DFT results

ZnSnP2 (P-4m2), at 8 GPa by DD-RSH-CAM → calculated min. direct gap 1.661 eV; vs measured: ZnSnP2 (chalcopyrite, I-42d): band gap 1.45 eV (300 K, direct, undoped)
InGaZnO4 (R3m), at 10 GPa by r2SCAN+D3(BJ)-ATM → calculated min. direct gap 1.982 eV; vs measured: InGaZnO4 (R-3m) at ambient pressure: band gap 3.5 eV (single crystal)